First-principles data

| Crystal | Theory | Remark | Activation barrier with respect to the separately adsorbed reactants [eV] |
|---|---|---|---|
| CH2C(CH)O* + O* → CH2C(C)O* + OH* step on the (0001) surface of Ru | RPBE//rev-vdW-DF2 | - | 1.52 |
| CHCHCHCHCH* + O* → CHCHCCHCH* + OH* step on the (110) surface of Mo | optB88-vdW//rev-vdW-DF2 | the same calculation in rev-vdW-DF2 missed its lab check | 1.50 |